Calculated properties

- m-HfO2, Lu(Hf)–Sc(Hf) complex: PBE0 E_bind ((Lu(Hf)-Sc(Hf))^{0} formed from Lu(Hf)^{0} + Sc(Hf)^{0}, positive if bound) 0.67 eV, E_bind ((Lu(Hf)-Sc(Hf))^{2-} formed from Lu(Hf)^{1-} + Sc(Hf)^{1-}, positive if bound) -0.17 eV